## fluorinated ($\bar{1}$11)-oriented surface of monoclinic-phase HfO$_2$ with fluorine at 18.3 atoms per square nanometre, one impact of a neutral 50 eV Ar atom, incident along the normal, on a line that passes 1.14 Å from F 1.0 Å above the top and 1.30 Å from Hf 0.5 Å below the top, slab at 0 K
r2SCAN molecular dynamics results
remark: one trajectory, not a mean
greatest depth of the Ar (below the host's highest atom, negative above it): 1.91 Å
closest approach of the projectile to any F atom: 1.58 Å
closest approach of the projectile to any Hf atom: 1.83 Å
closest approach of the projectile to any O atom: 1.68 Å
greatest recoil energy of any of the slab's O atoms: 4.58 eV
greatest recoil energy of any of the slab's Hf atoms: 2.76 eV